ordered Sn0.5Ge0.5 [Pmma, orthorhombic]
functional: r²SCAN
average volume per atom: 28.9 Å3/atom

ZnGaN2 [P3m1, trigonal], no spin
functional: r²SCAN
E_f: -0.28 eV/atom